DFT-r2SCAN run on Al2VZr (space group I4/mmm, #139), at the lattice parameters of TiVAl2 finished: room-temperature resistivity = 16.5 μΩ·cm
DFT-PBEsol run on TiHfBS (space group R3m, #160) finished: room-temperature resistivity = 33.0 μΩ·cm
DFT-PBEsol run on MoTaN2 (space group Pmma, #51) finished: room-temperature resistivity = 24.5 μΩ·cm
DFT-r2SCAN run on MgZr2 (space group I4/mmm, #139) finished: room-temperature resistivity = 35.4 μΩ·cm
DFT-r2SCAN run on WVZr (space group Imma, #74) finished: room-temperature resistivity = 35.0 μΩ·cm
DFT-r2SCAN run on ZnAg2Au (space group I-4m2, #119), at the lattice parameters of AuCu2Zn finished: room-temperature resistivity = 2.8 μΩ·cm
DFT-PBEsol run on TaGe (space group P213, #198) finished: room-temperature resistivity = 19.8 μΩ·cm
DFT-PBEsol run on Ti2TaZrN4 (space group I4/mmm), on the lattice of Ti2TaNbN4 finished: room-temperature resistivity = 18.3 μΩ·cm
DFT-PBEsol run on GaCu4Sc (space group Cmmm, #65) finished: room-temperature resistivity = 14.0 μΩ·cm
DFT-PBEsol run on ordered V3W0.5Mo0.5 (space group P4/mmm, #123) finished: room-temperature resistivity = 14.0 μΩ·cm
DFT-PBEsol run on ZrTiGe (space group Ima2, #46) finished: room-temperature resistivity = 27.9 μΩ·cm
DFT-PBEsol run on Ni2CaP4 (space group I4/mmm, #139) finished: room-temperature resistivity = 50.4 μΩ·cm
DFT-r2SCAN run on HfNbCu2Si4 (space group P4mm), on the lattice of TiNbCu2Si4 finished: room-temperature resistivity = 18.6 μΩ·cm
DFT-PBEsol run on CuAgHf4 (space group P4/mmm, #123) finished: room-temperature resistivity = 37.3 μΩ·cm
DFT-r2SCAN run on Sc3RhIn3Si2 (space group P-62m) finished: room-temperature resistivity = 35.7 μΩ·cm
DFT-r2SCAN run on PtRuMoW (space group Pmmm, #47), at the lattice parameters of NbMoRuPt finished: room-temperature resistivity = 15.4 μΩ·cm